Computed values

Compound	Space group	Theory	Result
cerium zinc germanide (Ce2Zn6Ge3)	P-62m	r2SCAN meta-GGA	ΔEf -0.47 eV atom⁻¹
La-Pd-Bi compound LaPd15Bi4	P4/mmm	r2SCAN meta-GGA	La 5d contribution to N(EF) in states per eV per La atom 0.23; La 4f contribution to N(EF) in states per eV per La atom 0.031; Pd 4d contribution to N(EF) in states per eV per Pd atom 0.38; Bi 6s contribution to N(EF) in states per eV per Bi atom 0.044; Bi 6p contribution to N(EF) in states per eV per Bi atom 0.79
KMnHP3O10	C2/c	r2SCAN+U	average volume per atom 13.6 A^3/atom
yttrium indium silicide (Y5In2Si)	Pbam	r2SCAN meta-GGA	Y 4d contribution to N(EF) in states per eV per Y atom 0.67; In 5s contribution to N(EF) in states per eV per In atom 0.008; In 5p contribution to N(EF) in states per eV per In atom 0.29; Si 3p contribution to N(EF) in states per eV per Si atom 0.20
C8H18Br4Si2	P-1	r2SCAN+rVV10	effective mass of holes in a direction inclined at 18° to [111] 1.4 m_e; effective mass of holes in a direction inclined at 19° to [1−10] 3.6 m_e; effective mass of holes in a direction inclined at 14° to [110] 20 m_e
lithium niobium oxide (LiNb3O8)	Cmcm	r2SCAN meta-GGA	niobium 4d occupation number per atom 2.5; centroid of the occupied Nb 4d PDOS (E_VBM = 0) -3.21 eV; oxygen 2p occupation number per atom 4.8; centroid of the occupied O 2p PDOS (E_VBM = 0) -2.00 eV
C8H16N4S2	C2/c	r2SCAN+rVV10	nearest-neighbour H–N distance 1.02 Å; nearest-neighbour C–H distance 1.09 Å; nearest-neighbour C–N distance 1.31 Å; nearest-neighbour C–S distance 1.67 Å
PaOBr3	C2/m	r2SCAN+rVV10 shifted to the HSE06 gap	n (λ = 589 nm, E at 18° to c) 2.05; b-axis refractive index at 589 nm 2.11; n (λ = 589 nm, E at 10° to a) 2.34